Computed values

r2SCAN meta-GGA run on InCd3MgLiO6 (C2/c) finished: net magnetization = 0.00 μ_B/atom
HSE06 hybrid DFT run on ordered PtSe0.5S0.5 (P-4) finished: theoretical VBM–CBM gap = 1.13 eV
HSE06 hybrid DFT run on magnesium gallium aluminum telluride Mg3Ga4Al2Te12 (C2) finished: theoretical VBM–CBM gap = 2.43 eV
r2SCAN meta-GGA run on aluminum hafnium fluoride AlHfF7 (P21/c) finished: bulk modulus = 107 GPa
r2SCAN meta-GGA run on Na3SrBi4OSe7 (P1), (010) surface (remark: on the second side of (010), O next to Na, H to O) finished: r2SCAN H2O* dissociation barrier = 0.12 eV, DFT-r2SCAN energy of side-by-side H2O dissociation products = -0.60 eV
r2SCAN meta-GGA run on Sr12GeAs3N4 (Im-3) finished: E_form = -0.98 eV per atom
r2SCAN+rVV10 run on gallium arsenide Ga38As33 (P-4m2) finished: ρ_calc = 5.34 g cm⁻³, energy above the convex hull of competing phases = 21 meV/atom, energy of cohesion = 3.43 eV per atom, total DOS at the Fermi energy = 0.05 per eV per atom
r2SCAN+rVV10 run on KPb14MoS16 (I4/mmm) finished: E_form = -0.70 eV per atom
r2SCAN meta-GGA run on NbO5As (Pnma) finished: bulk modulus = 117 GPa
r2SCAN+rVV10, against HSE06's band edges run on Al3AsP2 (Imm2), H_i defect finished: deepest defect transition level, from the nearer of the VBM and CBM = 0.99 eV, donor level below the CBM = 0.99 eV, acceptor level above the VBM = 1.14 eV, formation energy of interstitial H⁺ with the Fermi level at the valence band maximum = 0.97 eV
r2SCAN+U run on Li4Mg2Mn2Sc3AlO12 (C2) finished: net magnetization = 0.00 μ_B/atom
HSE06 hybrid DFT run on calcium cadmium oxide Ca2CdO3 (C2/m) finished: theoretical E_g^dir = 4.27 eV